Computed values

Li<sub>3</sub>Ag<sub>2</sub>Ge<sub>3</sub> in Pn-3m, #224, electrons | HSE06+SOC | Seebeck coefficient at 900 K (doping 1e+18 per cm³) -17 μV/K | Seebeck coefficient at 900 K (doping 1e+19 per cm³) -17 μV/K | Seebeck coefficient at 900 K (doping 1e+20 per cm³) -19 μV/K | Seebeck coefficient at 900 K (doping 1e+21 per cm³) -33 μV/K
trigonal WAlInO6 in P-31c | r2SCAN meta-GGA | rms displacement at 298 K (In, c) 0.061 Å | rms displacement at 298 K (In, perpendicular to c) 0.067 Å | rms displacement at 298 K (Al, c) 0.074 Å | rms displacement at 298 K (Al, perpendicular to c) 0.060 Å | rms displacement at 298 K (W, c) 0.063 Å | rms displacement at 298 K (W, perpendicular to c) 0.053 Å
Ga2CrSbO8 in Cmmm | r²SCAN+U | highest phonon frequency 837 cm-1 | mean phonon frequency 402 cm-1 | Debye temperature of the mean phonon frequency 771 K | widest phonon gap 54 cm-1 | zero point energy 74.8 meV/atom | isochoric specific heat at 298 K 0.491 J/(g K)
tetragonal As2 La1 O2 Y1 Zn2 in P4mm, electrons in the conduction band | r²SCAN+SOC | Seebeck coefficient at 900 K (doping 1e+18 per cm³) -532 μV/K | Seebeck coefficient at 900 K (doping 1e+19 per cm³) -344 μV/K | Seebeck coefficient at 900 K (doping 1e+20 per cm³) -181 μV/K | Seebeck coefficient at 900 K (doping 1e+21 per cm³) -97 μV/K
ordered Hg<sub>0.5</sub>Zn<sub>0.5</sub>Se in Cm, #8 | r²SCAN+SOC (remark: The undoped crystal's own electrons and holes change the coefficient by 10 μV/K or more up to 10¹⁸ per cm³ at 600 K and up to 10¹⁹ at 900 K, and the second set's often at heavier doping and lower temperature too. Those values, of which some even have their sign reversed, hang on the gap, and on giving electrons and holes the same relaxation time. r2SCAN usually makes a gap too narrow. HSE06 gives these bands a gap of 0.84 eV) | undoped carriers of each sign (300 K) 2.8e+15 per cm³ | undoped carriers of each sign (600 K) 2.6e+17 per cm³ | undoped carriers of each sign (900 K) 1.7e+18 per cm³
MgFeP2O7 in P-1 | r²SCAN+U | magnetic moment 0.00 μB per atom
BiSF in Pnma, #62 | r²SCAN+rVV10 | highest phonon frequency 335 cm-1 | highest longitudinal phonon frequency at gamma 335 cm-1 | mean phonon frequency 176 cm-1 | Debye temperature of the mean phonon frequency 337 K | widest phonon gap 0 cm-1 | zero point energy 32.7 meV/atom
fluorite-type NbH2 in Fm-3m | r2SCAN meta-GGA | rms displacement along one axis at 298 K (Nb) 0.068 Å | rms displacement along one axis at 298 K (H) 0.129 Å